atomic Cl adsorbed on Ni/Si-terminated NiSi(111) precovered with 1.9 (Cp) per nm², 1.54 nm² surface supercell by rev-vdW-DF2 (remark: this method missed its lab check on clean surfaces) → adsorbate binding energy (negative = attractive) -3.97 eV
octafluorocyclobutane adsorbed on hydroxylated monoclinic HfO2(-111), with 2.3 terminal OH, 2.3 bridging OH and 2.3 H2O per nm², coverage 0.76 per nm², intact by rev-vdW-DF2//r2SCAN+rVV10 (remark: not checked against measurements) → electronic adsorption energy ΔE_ads, exothermic negative -0.33 eV
the aqueous cleavage of the Si-O bond of Si(OH)2-O in the ring Si(OH)2O(SiH2O) (a cluster model of strained SiO2) by acid hydrolysis with H3O⁺, 3 further explicit waters, etchant at 1 mol/L, associative path by r2SCAN-D4/SMD//B3LYP-D4 (remark: this method missed its lab check; probably too high, as the hydronium must stay beside the bond) → relative Gibbs energy of the pre-reactive complex (25 °C, separated reactants as zero) 26.3 kJ/mol, Gibbs energy of activation Δ‡G for TS1 measured from the isolated reactants (formation of the Si-O bond, 25 °C) 45.9 kJ/mol, relative free energy ΔG of the adduct IM1 at 25 °C (separated reactants taken as zero) 36.3 kJ/mol, G_rel of the 2nd TS (H transfer, 25 °C, reference: reactants at infinite separation) 33.2 kJ/mol, second-intermediate free energy referenced to the free reactants (adduct, 25 °C) 33.6 kJ/mol, free-energy change from the separated reactants to the third transition state at 25 °C (breaking of the Si-O bond and transfer of 3 H) 39.4 kJ/mol
the gas-phase dissociation RuF2⁺ → RuF⁺ + F by ωB97M-V//ωB97X-D3(BJ) (remark: not checked against measurements) → dissociation energy D_0 3.06 eV
AlF adsorbed on Mo(111) by optB88-vdW//rev-vdW-DF2 (remark: the same calculation in rev-vdW-DF2 missed its lab check) → adsorbate binding energy (negative = attractive) -2.98 eV, ΔEf (vs. Al(s), HF(g), H2(g)) -3.13 eV
amorphous indium gallium zinc oxide with an atomic ratio of In:Ga:Zn = 4:1:1, O atom (bonded to 4 In at 2.15 to 2.39 Å), quenched sample no. 4, free of defects by LAK on r2SCAN geometries (remark: such values missed their lab check; a learned potential made the glass) → C_Q(¹⁷O) 2.58 MHz
initially bare Ru(10-10), after adsorbing 1.1 O per nm², reaction 1/2 O2(g) → O(surface), 0.92 nm² cell by r2SCAN+rVV10 (remark: this method missed its lab check; its electronic state is in doubt; r2SCAN+rVV10's magnetism here may be an artefact) → mean energy change of the reaction on going from zero to this coverage -2.87 eV
mono-H-terminated Si(100)-(2×1) (one H bonded to each dimer atom) following adsorption of 3.4 HCl per nm², surface unit cell of 1.18 nm² by rev-vdW-DF2//r2SCAN+rVV10 (remark: a rebuilt layer, which a real surface needn't reach; r2SCAN+rVV10 missed its lab check on level shifts) → vacuum level shift relative to the unmodified surface, referenced to the electrostatic potential deep in the slab 0.49 eV
gaseous HfCl4(AsH3)⁺, doublet, cation of: (arsine)tetrachlorohafnium by ωB97X-D3(BJ) → length of the shortest bond between central Hf and ligand Cl 2.284 Å, largest Hf–Cl separation between centre and ligand 2.333 Å, hafnium–arsenic distance 3.171 Å, smallest arsenic–hafnium–chlorine angle 66 deg, ∠(As–Hf–Cl)_max 180 deg, minimum bond angle θ(Cl–Hf–Cl) 104 deg
SiO2/4H-SiC (polar faces, model 4), C atom (bonded to 1 H at 1.09 Å and 3 C at 1.63 to 1.65 Å; 1.5 Å from the defect's centre; 0.9 Å into the 4H-SiC from the interface at the Si face (0001) of 4H-SiC) at a regular C-C bond with added H (charge +1; 0.2 Å into the 4H-SiC from the interface at the Si face (0001) of 4H-SiC) in a stack by HSE06 ΔSCF (remark: atoms' shifts narrowly missed their lab check; one small model of the interface; the passivant doesn't stay bonded at the defect) → ΔBE (C 1s, same atom, with defect minus without) 0.54 eV
skutterudite LaOs4Sb12, r2SCAN-relaxed structure by GGA-PBEsol → ballistic conductance per unit area across the (001) plane 0.210 ×10¹⁵ S/m², ballistic conductance per unit area across the (110) plane 0.217 ×10¹⁵ S/m², ballistic conductance per unit area across the (111) plane 0.223 ×10¹⁵ S/m²
conversion of adsorbed TaBr5 and adsorbed SiH3 into adsorbed TaBr4 and adsorbed SiH3Br on Si-terminated TaSi2(10-12) by harmonic transition-state theory on r2SCAN+rVV10//rev-vdW-DF2 (remark: the same calculation in rev-vdW-DF2 missed its lab check on barriers; a lower path, on which other bonds change too, may exist; the barrier may be far too high, as the path may not begin at the reactant's lowest pose; only an estimate, as no saddle converged) → log10 of the forward rate coefficient in s⁻¹ per surface site at 200 °C, for unit coverages of the reactants -3.4, log10 of the forward rate coefficient in s⁻¹ per surface site at 300 °C, for unit coverages of the reactants -0.5, log10 of the forward rate coefficient in s⁻¹ per surface site at 400 °C, for unit coverages of the reactants 1.5, log10(k_rev/s⁻¹) at 300 °C, per site at unit coverages 1.7
acetic acid/Rh(111) adsorption system with a clean substrate surface, not dissociated, surface concentration 1.01E14 cm-2 by vdW-DF2 (remark: the same calculation in r2SCAN+rVV10 missed its lab check) → electronic adsorption energy ΔE_ads, exothermic negative -0.59 eV
amorphous In-Ga-Zn oxide (In:Ga:Zn = 2:1:1), O atom (bonded to 1 In and 2 Ga at 1.83 to 2.12 Å), defect-free, quenched sample 4 by r2SCAN with semicore states (remark: such values missed their lab check; a learned potential made the glass) → C_Q(¹⁷O) 3.97 MHz
gas-phase dissociation ReO2(NMe2) → ReO(NMe2) + O by ωB97M-V//ωB97X-D3(BJ) (remark: not checked against measurements) → bond strength (BDE, 0 K) 7.11 eV
gas-phase dissociative electron attachment e⁻ + (SiMe2OMe)2O → CH3OSi(CH3)OSi(CH3)2OCH3 + CH3⁻, parent molecule: 1,3-dimethoxytetramethyldisiloxane by B2GP-PLYP-D3(BJ)//ωB97X-D3(BJ) (remark: not checked against measurements) → thermochemical threshold Eth(0 K) 4.02 eV